Simulation summary

At the DFT (LDA) level, Pt5SnSi in P4/mmm shows a formation energy from the elements of -0.56 eV per atom.
At the DFT-PBEsol level, CaMnBi2 in I-4m2 shows a formation energy from the elements of -0.28 eV per atom.
At the PBE0+D3(BJ) level, ScYTa2O8 in C2 shows a calculated band gap Eg of 6.25 eV.
According to DFT-r2SCAN, Ti2V4TaNbSi8 in Amm2 (remark: doubtful: it relaxed to a cell whose proportions differ from the given one's by over 8%) has a mean atomic volume of 14.1 Å³ per atom.
At the PET-OMAD-S (machine-learned potential) level, ReRu3 in P63/mmc (biaxially strained by +0.75% in the (10-10) plane) shows a strain-induced change in total energy of 3.024 meV per atom and a mean in-plane stress σ∥ (positive = tensile) of 4.643 GPa.
At the DFT-r2SCAN level, CoAl2 in I4/mmm shows a N(E) within ~0.2 eV of EF of 0.474 states/eV per atom, a Fermi velocity averaged over the Fermi surface of 3.262 10⁵ m/s, a polycrystalline shear modulus in the Voigt-Reuss-Hill approximation of 67.24 GPa, a modulus of elasticity (Hill average) of 176.9 GPa and a Poisson's ratio νH in the Hill approximation of 0.315.
At the DFT-PBEsol level, thortveitite-type In2Ge2O7 in C2/m (+1% uniaxial strain along [001]) shows a distance from In to its farthest first-shell neighbor of 2.215 Å and an avg. transverse strain εT of -0.340 %.
According to r2SCAN+D3(BJ), monoclinic InSe in C2/m has a mean atomic volume of 26.9 Å³ per atom.